DFT results

compound & symmetry & theory & result \\
\hline
FeH2Cl2 & Cccm & r2SCAN+U+rVV10 & principal component of the electric field gradient at the chlorine site 8.29 ×10²¹ V/m²; EFG asymmetry parameter η at the Cl site 0.97; Cl quadrupolar coupling magnitude 16.4 MHz; position of the highest-frequency peak in the chlorine NQR spectrum 9.39 MHz \\
Mo3S3I & R-3, no. 148 & r²SCAN & principal component of the electric field gradient at the molybdenum site 3.43 ×10²¹ V/m²; EFG asymmetry parameter η at the Mo site 0.29; Mo quadrupolar coupling magnitude 1.82 MHz; position of the highest-frequency peak in the molybdenum NQR spectrum 0.538 MHz; principal component of the electric field gradient at the sulfur site -3.16 ×10²¹ V/m²; EFG asymmetry parameter η at the S site 0.59 \\
La4Sb2N2Se & C2/m & r2SCAN+rVV10 & principal component of the electric field gradient at the antimony site 43.7 ×10²¹ V/m²; EFG asymmetry parameter η at the Sb site 0.02; Sb quadrupolar coupling magnitude 574 MHz; position of the highest-frequency peak in the antimony NQR spectrum 172 MHz; principal component of the electric field gradient at the nitrogen site -1.09 ×10²¹ V/m²; EFG asymmetry parameter η at the N site 0.37 \\
Ba5Pd2 & C2/c, no. 15 & r²SCAN & principal component of the electric field gradient at the palladium site -5.65 ×10²¹ V/m²; EFG asymmetry parameter η at the Pd site 0.72; Pd quadrupolar coupling magnitude 90.2 MHz; position of the highest-frequency peak in the palladium NQR spectrum 25.0 MHz \\